First-principles data

Calculations on the reaction RuCpEt(CO)2 → Ru(C5H5)Et(CO)* + CO (RuCpEt(CO)2 = dicarbonyl(cyclopentadienyl)(ethyl)ruthenium) on Si(100)-(2×1), with one H on each dimer atom (1.18 nm² cell, gas at 10 Pa) with transition-state theory on r2SCAN+rVV10 (remark: this method missed its lab check on sticking probabilities; a lower path may exist; with estimated vibrations) yield a log10(A / s⁻¹) for the reaction from the adsorbed state at 250 °C of 13.3 and a log10 of the rate constant from the adsorbed state in s⁻¹ at 250 °C of -8.9.